Calculated properties

PBEsol + SOC + Boltzmann transport predicts that pristine Si-terminated (100) surface of MnP-type PtSi (cut leaving the top layer 0.81 Å over a (Si) layer, smallest surface repeat unit) (remark: the same calculation in r2SCAN missed its lab check on pure metals) has a diffuse scattering fraction 1 - p (0 for specular scattering) of 0.157, a ⟨Δρ·d⟩ per surface, average over current directions, thick film of 4.86 μΩ cm nm, a Δρ·d per surface, thick-film limit, I ∥ [010] of 7.06 μΩ cm nm, a Δρ·d per surface, thick-film limit, I ∥ [001] of 2.58 μΩ cm nm, a non-specularity 1 − p of electron scattering, unrelaxed geometry (0 if specular) of 0.181 and a Δρ·d per surface, thick-film limit, p = 0 of 30.91 μΩ cm nm.
PBEsol + Boltzmann transport predicts that C-adsorbed fcc Ir(110), 1 C atom per simulation cell (simulation cell covering 125 Å² of surface) (remark: the same calculation in r2SCAN missed its lab check) has a diffuse scattering fraction 1 - p (0 for specular scattering) of 0.614, a ⟨Δρ·d⟩ per surface, average over current directions, thick film of 4.26 μΩ cm nm, a Δρ·d per surface, thick-film limit, I ∥ [1-10] of 3.43 μΩ cm nm, a Δρ·d per surface, thick-film limit, I ∥ [001] of 5.09 μΩ cm nm, a σd (diffuse scattering, per defect) of 15.7 Å² and a ρt (defective) − ρt (clean), scaled to an areal defect density of 1 nm⁻² of 1.09 μΩ cm nm.
PBEsol + Boltzmann transport gives hcp Ru(10-10) surface with a single H adatom per surface supercell (terminated with the top layer 0.78 Å above the second layer, surface cell area 92 Å²) (remark: the same calculation in r2SCAN missed its lab check) a diffuse scattering fraction 1 - p (0 for specular scattering) of 0.540, a ⟨Δρ·d⟩ per surface, average over current directions, thick film of 3.66 μΩ cm nm, a Δρ·d per surface, thick-film limit, I ∥ [1-210] of 4.31 μΩ cm nm, a Δρ·d per surface, thick-film limit, I ∥ [0001] of 3.00 μΩ cm nm, a σd (diffuse scattering, per defect) of 8.8 Å² and a ρt (defective) − ρt (clean), scaled to an areal defect density of 1 nm⁻² of 0.60 μΩ cm nm.
r²SCAN + Boltzmann transport predicts that Pd/Si-terminated Fe2P-type Pd2Si(0001) with a flat, clean surface (cut with its top layer 1.75 Å above the next (Pd/Si) layer, termination variant 2, primitive surface cell) (remark: this method missed its lab check on pure metals) has a diffuse scattering fraction 1 - p (0 for specular scattering) of 0.118, an excess resistivity × film thickness per surface, thick-film limit of 5.88 μΩ cm nm, a non-specularity 1 − p of electron scattering, unrelaxed geometry (0 if specular) of 0.100 and a Δρ·d per surface, thick-film limit, p = 0 of 49.87 μΩ cm nm.
LAK + Boltzmann transport predicts that a (100)-oriented bcc Mo surface annealed after dosing with 3.8 Cl atoms per nm² at random positions (ensemble average over 2 supercells, each 159 Å² in surface area) (remark: the same calculation in r2SCAN missed its lab check; the bare face reconstructs in this cell) has a diffuse scattering fraction 1 - p (0 for specular scattering) of 0.747 and an excess resistivity × film thickness per surface, thick-film limit of 10.05 μΩ cm nm.
r²SCAN + Boltzmann transport gives pristine Al-terminated (100) surface of CsCl-type ScAl (primitive in-plane cell) (remark: this method missed its lab check on pure metals) a diffuse scattering fraction 1 - p (0 for specular scattering) of 0.026, an excess resistivity × film thickness per surface, thick-film limit of 0.94 μΩ cm nm, a non-specularity 1 − p of electron scattering, unrelaxed geometry (0 if specular) of 0.097 and a Δρ·d per surface, thick-film limit, p = 0 of 35.80 μΩ cm nm.
PBEsol + Boltzmann transport gives Al-terminated CsCl-type NiAl(100) with 3.8 O atoms per nm², deposited at random and annealed (ensemble average over 2 supercells, each 131 Å² in surface area) (remark: the same calculation in r2SCAN missed its lab check on pure metals) a diffuse scattering fraction 1 - p (0 for specular scattering) of 0.763 and an excess resistivity × film thickness per surface, thick-film limit of 8.74 μΩ cm nm.
r²SCAN + Boltzmann transport gives D022 Al3Hf(112) with one adsorbed C atom per cell (simulation cell covering 116 Å² of surface) (remark: this method missed its lab check on pure metals) a diffuse scattering fraction 1 - p (0 for specular scattering) of 0.896, a ⟨Δρ·d⟩ per surface, average over current directions, thick film of 23.76 μΩ cm nm, a Δρ·d per surface, thick-film limit, I ∥ [11-1] of 30.07 μΩ cm nm, a Δρ·d per surface, thick-film limit, I ∥ [1-10] of 17.49 μΩ cm nm, a σd (diffuse scattering, per defect) of 22.3 Å² and a ρt (defective) − ρt (clean), scaled to an areal defect density of 1 nm⁻² of 5.90 μΩ cm nm.
r²SCAN + Boltzmann transport predicts that fcc Cu(110) roughened by 0.25 monolayer of its own atoms on random lattice sites (mean of 2 samples, 108 Å² surface cell) (remark: this method missed its lab check) has a diffuse scattering fraction 1 - p (0 for specular scattering) of 0.282, a ⟨Δρ·d⟩ per surface, average over current directions, thick film of 3.71 μΩ cm nm, a Δρ·d per surface, thick-film limit, I ∥ [1-10] of 3.13 μΩ cm nm and a Δρ·d per surface, thick-film limit, I ∥ [001] of 4.29 μΩ cm nm.
r²SCAN + Boltzmann transport predicts that bcc W(110) with one adsorbed W atom per cell (114 Å² surface cell) (remark: this method missed its lab check) has a diffuse scattering fraction 1 - p (0 for specular scattering) of 0.363, a ⟨Δρ·d⟩ per surface, average over current directions, thick film of 5.27 μΩ cm nm, a Δρ·d per surface, thick-film limit, I ∥ [001] of 6.65 μΩ cm nm, a Δρ·d per surface, thick-film limit, I ∥ [1-10] of 3.90 μΩ cm nm, a σd (diffuse scattering, per defect) of 36.6 Å² and a ρt (defective) − ρt (clean), scaled to an areal defect density of 1 nm⁻² of 5.32 μΩ cm nm.
LAK + Boltzmann transport predicts that Cl-adsorbed fcc Al(100), 1 Cl atom per simulation cell (simulation cell covering 128 Å² of surface) (remark: the same calculation in r2SCAN missed its lab check) has a diffuse scattering fraction 1 - p (0 for specular scattering) of 0.136, an excess resistivity × film thickness per surface, thick-film limit of 1.57 μΩ cm nm, a σd (diffuse scattering, per defect) of 8.6 Å² and a ρt (defective) − ρt (clean), scaled to an areal defect density of 1 nm⁻² of 1.00 μΩ cm nm.
r²SCAN + Boltzmann transport predicts that C54 TiSi2(001) under a thin melt-quenched TaN layer (layer of 45 atoms per nm², mean of 2 samples, 157 Å² surface cell, with a the shortest axis and c the longest) (remark: this method missed its lab check on pure metals; a learned potential made the layer; the bare face reconstructs in this cell) has a diffuse scattering fraction 1 - p (0 for specular scattering) of 0.814, a ⟨Δρ·d⟩ per surface, average over current directions, thick film of 13.37 μΩ cm nm, a Δρ·d per surface, thick-film limit, I ∥ [100] of 14.78 μΩ cm nm and a Δρ·d per surface, thick-film limit, I ∥ [010] of 11.95 μΩ cm nm.